When a nearest-neighbor Cl_C–F_i pair in 4H-carborundum in P63mc (4H polytype, q = -1, S = 1/2, hexagonal C site, near-C1 symmetry) is calculated with HSE06 hybrid DFT, the sum of C atomic spin populations is 0.29 electrons, the sum of Cl atomic spin populations is 0.02 electrons, the sum of F atomic spin populations is 0.00 electrons and the sum of Si atomic spin populations is 0.68 electrons.
When C on O's site next to Y on Zr's site in HfZrO4 in Pc (polar orthorhombic phase, Hf and Zr in alternate (001) planes, charge 0, spin 1/2, on the O site with 2 Hf and 1 Zr at a mean 2.11 Å, about C1 symmetry) is calculated with PBEsol on HSE06 geometries (remark: this charge is never the stable one), the sum of C atomic spin populations is 0.59 electrons, the sum of Hf atomic spin populations is 0.07 electrons, the sum of O atomic spin populations is 0.26 electrons, the sum of Y atomic spin populations is 0.05 electrons and the sum of Zr atomic spin populations is 0.02 electrons.
When the point defect Sb_C in cubic diamond (carbon) (charge state 0, total spin 1/2, approximate point group C3v) is calculated with HSE06 hybrid DFT (remark: the cell is far too small for this state), the sum of C atomic spin populations is 0.94 electrons and the sum of Sb atomic spin populations is 0.06 electrons.
When a nearest-neighbor C_N–O_N pair in disilicon dinitride oxide (Si2N2O) in Cmc21 (q = +1, S = 1/2, approximately C1 symmetry) is calculated with HSE06 hybrid DFT, the sum of C atomic spin populations is 0.80 electrons, the sum of N atomic spin populations is 0.09 electrons, the sum of O atomic spin populations is 0.06 electrons and the sum of Si atomic spin populations is 0.05 electrons.